Simulation summary

gallium chromium vanadium oxide (GaCrV2O6) (R3) (start: r²SCAN) was studied in spin-polarised G0W0@r2SCAN, where its lowest empty d level relative to the conduction band minimum (G0W0 on top of r²SCAN) equals 0.00 eV.
Within spin-polarised G0W0@r2SCAN, β-CrO2H (Pmn2_1) is found to have a lowest empty d level relative to the conduction band minimum (G0W0 on top of r²SCAN) of 0.00 eV.
NiCoO2 (R-3m) (start: r²SCAN) was studied in spin-polarised G0W0@r2SCAN, where its lowest empty d level relative to the conduction band minimum (G0W0 on top of r²SCAN) equals 0.00 eV.
Within spin-polarised G0W0@r2SCAN, Na2NiFeO4 (P-1) (start: r²SCAN) is found to have a lowest empty d level relative to the conduction band minimum (G0W0 on top of r²SCAN) of 0.00 eV.